Calculations on hole transport in Cs₂SnAs₂ [Ibam] with HSE06+SOC yield a Seebeck coefficient at 600 K (doping 1e+18 per cm³) of 617 μV/K, a Seebeck coefficient at 600 K (doping 1e+19 per cm³) of 420 μV/K, a Seebeck coefficient at 600 K (doping 1e+20 per cm³) of 234 μV/K and a Seebeck coefficient at 600 K (doping 1e+21 per cm³) of 103 μV/K.